Computed values

BaGaSnH in P3m1, (11-20) slab, 11.3 Å film; WC; IP: 3.72 eV
CoCu2 in P-6m2, (11-20) slab, 6.2 Å film; HSEsol; density of states within about 0.2 eV of the Fermi energy: 0.233 states/eV per atom; spin polarization ratio near the Fermi energy: -13.61 %; maximum local spin moment: 2.141 μ_B
Ga2SiSe in I-42d, (110) slab, 4.0 Å film; DFT (r2SCAN); surface formation energy: 0.58 J m-2
Ta2Pt9Ni in P4/mmm, neutral Pt vacancy (site 4 of 4), 24-atom cell, from the pure elements; DFT (r2SCAN); E_f: 1.76 eV
Zr2CoS4 in Cm, (010) slab, 8.9 Å film; DFT (r2SCAN) (remark: doubtful); conduction band minimum below the vacuum level: 4.54 eV
Co2AgCu3 in P3m1; DFT (r2SCAN); a-axis lattice constant: 2.592 Å; lattice parameter c: 12.69 Å
Ag2Cu5Al5 in P3m1, substitutional nickel impurity at the silver site (next to 9 Ag and 3 Cu), 1 in 8; rev-vdW-DF2 (remark: doubtful: it includes the strain energy of another functional's geometry); energy of substitution: 0.36 eV
Ga3AlPSb3 in Pmm2, Cd substituting for Al, 1 in 4; DFT (r2SCAN); a-axis lattice constant: 4.250 Å; lattice constant b: 4.195 Å; lattice parameter c: 12.04 Å; average of the 4 shortest interatomic distances from the doping site: 2.691 Å; volume change per atom: 0.862 %
ordered CsCl0.75Br0.25 in Pm-3m; DFT (r2SCAN); a-axis lattice constant: 7.094 Å
AgBi3O4Br2 in Amm2; SevenNet-0 (machine-learned potential); mean atomic volume: 20.1 Å³ per atom
Fr2Na3I5 in C2/m; PET-MAD-S 1.6 (machine-learned potential); heat of formation: -1.68 eV atom⁻¹
TiNbN2 in P2/m, neutral Ti vacancy (site 1 of 2), 24-atom cell, from the pure elements; DFT (r2SCAN); E_f: 2.25 eV
Ti4N3 in I4/mmm, (100) slab, 10.4 Å film; DFT (PBEsol); surface formation energy: 1.70 J m-2
LaPd4Se2 in P42/mnm, Ba substituting for La, 1 in 4; optB86b-vdW (remark: doubtful: it includes the strain energy of another functional's geometry); energy of substitution: 0.71 eV
La2IrGe, (100) film, about 11 Å thick (on the ordered crystal's own axes); rVV10; work function φ: 3.61 eV
YPd2Sn in Fm-3m; hybrid DFT (HSE06); density of states within about 0.2 eV of the Fermi energy: 0.394 states/eV per atom; mean Fermi velocity ⟨vF⟩: 6.369 10⁵ m/s
SnGe3Si9C in Cm; PET-OMat-S (machine-learned potential); Voigt–Reuss–Hill shear modulus: 52.13 GPa; polycrystalline Young's modulus (Hill): 128.2 GPa; highest Gamma-point phonon wavenumber of the calculated cell: 688.7 cm-1; Ge4Si9C–Sn4Si9C mixing energy (Cm endmembers as reference): 9.445 meV atom⁻¹; νH: 0.229; longitudinal sound velocity vl (polycrystalline): 6.463 km s⁻¹
MgCd6ZnSe8 in P-42m, substitutional tellurium impurity at the selenium site (next to 3 Cd and 1 Mg), 1 in 16; DFT (r2SCAN); calculated maximum gap around the Fermi energy: 1.310 eV; calculated HOMO-LUMO energy gap ΔEHL: 1.310 eV
Ta2Co in I4/mcm, Nb substituting for Ta, 1 in 16; hybrid DFT (HSE06); density of states within about 0.4 eV of the Fermi energy: 0.651 states/eV per atom
La2Pd6Ga in C2/m; rMS-RPBEl (remark: doubtful: it includes the strain energy of another functional's geometry); heat of formation: -0.82 eV atom⁻¹
Nb2WCN2 in P-6m2; hybrid DFT (HSE06); density of states within about 0.4 eV of the Fermi energy: 0.154 states/eV per atom
Ta4MoCr in P4/mmm, neutral antisite tantalum on the molybdenum sublattice, 24-atom cell, from the pure elements; DFT (LDA) (remark: doubtful: it includes the strain energy of another functional's geometry); E_f: 0.55 eV
CsSrSb in P4/nmm; AK13; directional harmonic mean hole mass ⟨1/mh*⟩⁻¹: 1.900 m_0
SrZn2Al5 in Immm, (100) slab, 10.4 Å film; r2SCAN+D4; calculated band gap: 0.00 eV